Simulation summary

monoclinic ZrO2 (P21/c), Y on Zr's site, charge 0, spin 1/2, about C1 symmetry, nucleus: Zr with 7 O at 2.05 to 2.25 Å, 2.17 Å from the atom with the most spin
functional: HSE06
remark: a lower, rearranged state exists; the isotropic part lacks core polarization
axial ⁹¹Zr hyperfine coupling b (A∥ = a + 2b): 0.59 MHz